First-principles data

amorphous InGaZnO4, Ga atom (bonded to 4 O; 3.97 Å from the defect) at an O vacancy (charge +2; the missing O was bonded to 3 In and 1 Ga; nearest metals Ga at 2.2 Å, In at 2.2 Å, In at 2.3 Å, In at 2.6 Å and Ga at 3.4 Å)
functional: DFT (r2SCAN)
remark: not checked against measurements; a learned potential made the glass; without the cell's charged background, about 0.2 eV higher per unit of positive charge; with the core hole its sign may differ
Ga 1s XPS binding energy shift (initial-state approximation) referenced to the mean of all Ga sites in the defect-free film: 0.33 eV
Ga 1s binding energy shift in the initial-state approximation, relative to the same atom without the defect: 0.17 eV